{"formula": "cubic SrO(100) grown on tetragonal CsAgO(110)", "xc": "r²SCAN+rVV10", "work of separation [J/m²]": 0.400, "shortest distance across [Å]": 2.77, "interface dipole [eV]": 1.12}
{"formula": "cubic SrF2(110) grown on orthorhombic LaInO3(100)", "xc": "r²SCAN+rVV10", "work of separation [J/m²]": 0.963, "shortest distance across [Å]": 2.43, "interface dipole [eV]": -0.672}
{"formula": "hexagonal GaN(11-20) grown on cubic BN(110)", "xc": "r²SCAN+rVV10", "work of separation [J/m²]": 0.742, "shortest distance across [Å]": 1.56, "interface dipole [eV]": -0.647}
{"formula": "hexagonal Co(0001) grown on tetragonal TaO2(100)", "xc": "r²SCAN+rVV10", "work of separation [J/m²]": 1.95, "shortest distance across [Å]": 1.98, "contact potential [eV]": 0.493}
{"formula": "F-43m BeTe(110) on F-43m BeS(110)", "xc": "r²SCAN+rVV10", "work of separation [J/m²]": 0.163, "shortest distance across [Å]": 3.57, "interface dipole [eV]": -0.0520}
{"formula": "cubic ZnSe(110) grown on orthorhombic SiSe2(110), lattice match 2", "xc": "r²SCAN+rVV10", "work of separation [J/m²]": 0.233, "shortest distance across [Å]": 2.97, "interface dipole [eV]": 0.635}
{"formula": "α-W(100) grown on rutile-type IrO2(110), lattice match 2", "xc": "r²SCAN+rVV10", "work of separation [J/m²]": 4.88, "shortest distance across [Å]": 2.10, "contact potential [eV]": -1.81}
{"formula": "cubic GaAs(110) grown on tetragonal Cu2CdGeSe4(001), lattice match 2", "xc": "r²SCAN+rVV10", "work of separation [J/m²]": 0.397, "shortest distance across [Å]": 2.41, "interface dipole [eV]": -0.565}
{"formula": "Pbam Ru5Si3(100) on P-3m1 MgBr2(0001)", "xc": "r²SCAN+rVV10", "remark": "this method failed a lab check: work of separation", "work of separation [J/m²]": 0.521}
{"formula": "hexagonal Ti(0001) grown on rhombohedral B6P(01-12), lattice match 2", "xc": "r²SCAN+rVV10", "remark": "this method failed a lab check: work of separation", "work of separation [J/m²]": 4.95}
{"formula": "P-3m1 SiTe2(01-11) on Fm-3m NaBr(100)", "xc": "r²SCAN+rVV10", "remark": "this method failed a lab check: work of separation", "work of separation [J/m²]": 0.105}
{"formula": "hexagonal BeO(10-10) grown on monoclinic Al2O3(100)", "xc": "r²SCAN+rVV10", "work of separation [J/m²]": 0.510, "shortest distance across [Å]": 2.14, "interface dipole [eV]": -0.416}
{"formula": "cubic TiW(100) [bcc (100)] grown on tetragonal Ba3SiO5(001)", "xc": "r²SCAN+rVV10", "remark": "this method failed a lab check: work of separation", "work of separation [J/m²]": 1.34}
{"formula": "cubic KCl(110) grown on orthorhombic Zn2SnO4(010) [spinel (110)], lattice match 3", "xc": "r²SCAN+rVV10", "work of separation [J/m²]": 0.807, "shortest distance across [Å]": 2.55, "interface dipole [eV]": -1.34}
{"formula": "I4/mcm Ta2Si(101) on P63mc AlN(10-10)", "xc": "r²SCAN+rVV10", "remark": "this method failed a lab check: work of separation", "work of separation [J/m²]": 2.43}
{"formula": "Fm-3m NaCl(100) on F-43m CuI(110), fit 2", "xc": "r²SCAN+rVV10", "work of separation [J/m²]": 0.134, "shortest distance across [Å]": 2.35, "interface dipole [eV]": -0.485}
{"formula": "hexagonal Ti(0001) grown on rhombohedral InF3(0001)", "xc": "r²SCAN+rVV10", "remark": "this method failed a lab check: work of separation", "work of separation [J/m²]": 4.56}
{"formula": "cubic Pd3Sn(111) grown on cubic BAs(111)B, lattice match 2", "xc": "r²SCAN+rVV10", "remark": "this method failed a lab check: work of separation", "work of separation [J/m²]": 2.37}
{"formula": "cubic ZnTe(110) grown on half-Heusler TaRuSb(110)", "xc": "r²SCAN+rVV10", "work of separation [J/m²]": 1.86, "shortest distance across [Å]": 2.63, "interface dipole [eV]": -0.263}
{"formula": "cubic C(100) grown on rhombohedral CdCN2(01-12)", "xc": "r²SCAN+rVV10", "work of separation [J/m²]": 2.26, "shortest distance across [Å]": 1.28, "interface dipole [eV]": 0.270}
{"formula": "fcc Ni(110) grown on monoclinic Nb2Se3(10-1)", "xc": "r²SCAN+rVV10", "work of separation [J/m²]": 1.79, "shortest distance across [Å]": 2.25, "contact potential [eV]": -0.540}
{"formula": "cubic GaAs(100) grown on cubic BN(100)", "xc": "r²SCAN+rVV10", "work of separation [J/m²]": 2.17, "shortest distance across [Å]": 1.89, "interface dipole [eV]": -1.28}
{"formula": "cubic CdS(110) grown on tetragonal GeO2(110)", "xc": "r²SCAN+rVV10", "work of separation [J/m²]": 0.406, "shortest distance across [Å]": 2.35, "interface dipole [eV]": -0.410}
{"formula": "cubic LaS(100) grown on cubic TaC(100), lattice match 2", "xc": "r²SCAN+rVV10", "work of separation [J/m²]": 1.34, "shortest distance across [Å]": 2.66, "contact potential [eV]": -1.43}